Simulation summary

At the PBEsol level, CdSe (P63mc) (wurtzite structure, in shear on (0001) along [2-1-10], other stresses relaxed) shows a shear force per unit deformed area at 21% shear strain of 2.15 GPa, a shear force per unit deformed area at 24.5% shear strain of 2.29 GPa, a shear force per unit deformed area at 28% shear strain of 2.32 GPa, a shear force per unit deformed area at 29.8% shear strain of 2.29 GPa and a shear force per unit deformed area at 31.5% shear strain of 2.22 GPa.

At the r²SCAN on r²SCAN+rVV10 geometries level, a C atom (in C6H14N; bonded to H, N and 2 C; C-N 1.48 Å, C-C 1.53 Å) of the adsorbed product of the step SiH3* → SiH2* + H* (earlier: SiH3(NiPr2) dissociates at its bond to NiPr2) on bare anatase TiO2(101) (coverage 0.86 per nm²) (remark: the product may have lower forms) shows an atoms-in-molecules (AIM) charge on C in the ground state of 0.38 e, a Bader charge of C with the core hole (hole charge included) of -0.70 e and a Bader electron gain ΔN of the adsorbate in response to core ionization (overestimates the transferred charge) of 0.26.

According to RPBE//r²SCAN+rVV10, the removal of one surface atom as NH3(g) on reconstructed amorphous Si$_{3}$N$_{4}$ containing F and NH, after uptake of 1.7 HF per nm² (1.16 nm² cell) (remark: not checked against measurements; a rebuilt layer, which a real surface needn't reach; an upper bound; one patch of a glass that a learned potential made) has a lowest removal energy found among the sites, with any ligands supplied by the surface of 2.64 eV.

According to DD-r²SCAN, Al on Si's site next to N on C's site in 3C-SiC (F-43m) (in its lowest form at each charge) (remark: not checked against measurements) has a relaxation volume ΔV$_{rel}$ of the 0 charge state of 0.5 Å^3, a slope of the defect formation energy versus biaxial strain in the (001) plane (tensile positive) for charge state 0 of -9 meV/%, a lowest slope of formation energy vs. tensile strain among defect orientations, uniaxial stress along [110], charge 0 of -6 meV/% and a rate of change of the formation energy with uniaxial-stress tensile strain along [110], q = 0, highest value over orientations of -3 meV/%.